NaMgF3 (010) on top of orthorhombic BiVO4 (010) | r²SCAN+rVV10 with HSE06 band edges | VBO (NaMgF3 − BiVO4): -2.02 eV | CBO (NaMgF3 − BiVO4): 4.03 eV
Mo2N (001) on top of SrHfO3 (010) | r²SCAN+rVV10 | d_min (film–substrate): 2.15 Å | interfacial dipole shift: 1.04 eV
P42/mnm MgF2(110) on Fm-3m K2PdCl6(111) | r²SCAN+rVV10 with HSE06 band edges | VBO (MgF2 − K2PdCl6): -3.03 eV | CBO (MgF2 − K2PdCl6): 4.46 eV
cubic ZnS (110) on top of Sb2S3 (100) | r²SCAN+rVV10 | W_sep: 0.293 J m-2 | d_min (film–substrate): 2.50 Å | interfacial dipole shift: 0.701 eV
tetragonal Cd3GeO5 (P4/nmm, tetragonal) | r²SCAN | net magnetic moment μ: 0.00 μB per atom
SnS2 (0001) on top of NaInS2 (10-11) | r²SCAN+rVV10 | W_sep: 0.242 J m-2 | d_min (film–substrate): 2.74 Å | interfacial dipole shift: 0.424 eV
tetragonal LaRuGeF (P4/nmm, tetragonal) | r²SCAN | bulk modulus: 106 GPa
orthorhombic GeSi4C5 (Cmc21, orthorhombic) | r²SCAN+rVV10 | volume: 10.6 Å³/atom
Ir4Zn2GaAl (P4/mmm) | r²SCAN | bulk modulus: 244 GPa
Pnma IrGe(001) on Fm-3m CaS(100) | r²SCAN+rVV10 (remark: this method failed a lab check: work of separation) | W_sep: 0.762 J m-2
monolayer InSe on Tl(0001) | r²SCAN+rVV10 with HSE06 band edges (remark: this method failed a lab check: a barrier's change between two contacts, against spectra) | ΦBn: 0.0568 eV | ΦBp: 2.36 eV
ScSb (100) on top of Zn2SnO4 (010) [spinel (110)] | r²SCAN+rVV10 (remark: this method failed a lab check: work of separation) | W_sep: 2.04 J m-2